Computed values

PBEsol on r2SCAN geometries predicts that a vanadium-for-Al substitution in cubic Al2Pt (Fm-3m, #225) (remark: not checked against measurements) has a solution energy (against bulk V and bulk Al) of 1.67 eV.
RPBE gives Ag at the Mo/TaN coincidence phase boundary, (110) plane of Mo against the Ta-terminated (0001) plane of WC-type TaN (one solute atom per 1.05 nm², with TaN strained 1.4% and -0.7% to fit a 15:14 surface-cell match at 0.4° rotation) (remark: not checked against measurements; an idealized interface, with no sites tried inside the TaN) a segregation energy from a substitutional site in bulk Mo (negative if bound) (most stable site) of -0.48 eV.
DFT (r2SCAN) predicts that a Zn atom (bonded to 5 O; to 4 O without the defect; 3.67 Å from the defect) at an O vacancy holding one H (charge -1; as H on metal; the missing O was bonded to 4 Zn; nearest metals Zn at 1.7 Å, Zn at 1.8 Å, Zn at 2.3 Å, Zn at 3.2 Å and Zn at 3.4 Å) in amorphous In-Zn-O with In:Zn = 1:2 (remark: such values missed their lab check; a learned potential made the glass; it may ionize in a larger cell; metals trap two of the electrons, and in HSE06 such forms are almost never as stable as charge +1; includes a lasting rearrangement of the glass) has a quadrupole coupling C_Q of ⁶⁷Zn of -20.5 MHz and a field-gradient asymmetry η of 0.36.
DFT (r2SCAN) gives hexagonal InN (P63mc, #186) (B4 structure, fully relaxed (pure) shear in the (0001)[1-100] system) a strain energy (at 1.4% shear strain) of 0.5 meV/atom, a strain energy (at 3.5% shear strain) of 3.0 meV/atom, a strain energy (at 7% shear strain) of 12.0 meV/atom, a strain energy (at 10.5% shear strain) of 26.6 meV/atom, a strain energy (at 14% shear strain) of 46.6 meV/atom and a strain energy (at 17.5% shear strain) of 71.2 meV/atom.
optB86b-vdW predicts that an antiparallel vdW heterojunction of 1L MgCl2 on 1L HfS2 during interlayer slip from AbC-AcB to AbC-BaC (stacking written from the bottom layer up, anion sites capitalized, lattice mismatch fully accommodated by strain) (remark: not checked against measurements; this method probably binds layers somewhat too strongly) has an interlayer binding energy (in AbC AcB stacking) of 18.04 meV/Å², a sliding barrier (out of AbC AcB stacking) of 14.34 meV per unit cell, a sliding barrier per area (out of AbC AcB stacking) of 1.266 meV/Å² and a sliding barrier (out of AbC BaC stacking) of 7.33 meV per unit cell.
r2SCAN molecular dynamics predicts that a recoil event initiated on the indium sublattice of ordered In0.5Ga0.5As (single 10.9 eV PKA trajectory in CuAu-ordered zinc blende, 144-atom cell, T = 0 K, struck atom bonded to 4 As, kicked about 3° off [111] and 2° from the nearest bond, line passing 0.1 Å from the As atom 2.6 Å ahead) has a potential energy over the perfect crystal's (at 7.85 fs) of 0.68 eV, a potential energy over the perfect crystal's (at 10.57 fs) of 1.34 eV, a potential energy over the perfect crystal's (at 16.37 fs) of 3.46 eV, a potential energy over the perfect crystal's (at 23.47 fs) of 5.28 eV, a potential energy over the perfect crystal's (at 34.03 fs) of 3.20 eV and a potential energy over the perfect crystal's (at 49.33 fs) of 2.82 eV.
DFT (r2SCAN) predicts that a Ga atom (bonded to 5 O; 3.82 Å from the defect) at interstitial H (charge +1; as a hydroxyl; nearest metals Ga at 2.5 Å, Ga at 2.7 Å, Ga at 2.7 Å, In at 2.7 Å and Ga at 3.3 Å) in amorphous In-Ga-O with In:Ga = 1:2 (remark: such values missed their lab check; a learned potential made the glass) has a quadrupole coupling C_Q of ⁷¹Ga of -17.8 MHz and a field-gradient asymmetry η of 0.86.
DD-PBE0 on HSE06 geometries gives Y_{Hf} in o-HfO2 (Pca21, #29) (charge 0, spin 1/2, about C1 symmetry, nucleus: Hf with 7 O at 2.05 to 2.20 Å, 3.18 Å from the atom with the most spin) (remark: a lower, rearranged state exists; the defect's images may have set the spin's place; the electron may be partly the host's own) a net spin on the atom (in its Voronoi cell) of -0.006 electrons.
transition-state theory with Eckart tunneling on CCSD(T)//ωB97X-D3(BJ) predicts that the gas-phase reaction between Sn(CH3)4 and SiHCl yielding the insertion product Sn(SiHClCH3)(CH3)3 (remark: the same calculation in ωB97M-V missed its lab check on rates; may be far slower at low pressure; its basis overbinds saddles with such heavy atoms, so the barrier is probably too low) has a log10 of the rate constant in cm³ molecule⁻¹ s⁻¹ (100 °C, high-pressure limit) of -17.4, a log10 of the rate constant in cm³ molecule⁻¹ s⁻¹ (200 °C, high-pressure limit) of -16.7, a log10 of the rate constant in cm³ molecule⁻¹ s⁻¹ (300 °C, high-pressure limit) of -16.2 and a log10 of the rate constant in cm³ molecule⁻¹ s⁻¹ (400 °C, high-pressure limit) of -15.9.
r2SCAN on HSE06 geometries gives a Si_{Al}-Si_{Al} pair in α-Al2O3 (R-3c, #167) (charge -1, spin 1/2, about C3 symmetry, nucleus: Si with 3 O at 1.63 Å and 1 Si at 2.15 Å, part of the defect, 2.15 Å from the atom with the most spin) (remark: this charge is never the stable one) a net spin on the atom (in its Voronoi cell) of 0.004 electrons.
DFT (r2SCAN) gives SnO2 (P42/mnm) (rutile-type structure, in shear on (010) along [001], other stresses relaxed) (remark: on a coarse k-mesh that may miss the band edges) a band gap (at r2SCAN's highest stress) of 1.34 eV.
DFT (r2SCAN) predicts that an O atom (bonded to 2 Ga and 1 Zn; 2.98 Å from the defect) at interstitial H (charge -1; as H on metal; nearest metals Zn at 1.6 Å, Zn at 1.7 Å, Zn at 2.8 Å, Ga at 3.0 Å and Zn at 3.1 Å) in amorphous Ga-Zn-O with Ga:Zn = 2:1 (remark: not checked against measurements; a learned potential made the glass; usually not the lowest form at this charge; without the cell's charged background, about 0.2 eV higher per unit of positive charge; with the core hole its sign may differ) has an initial-state O 1s binding-energy shift (relative to its element's mean in the defect-free film) of -0.06 eV and an initial-state O 1s binding-energy shift (relative to the same atom without the defect) of -0.01 eV.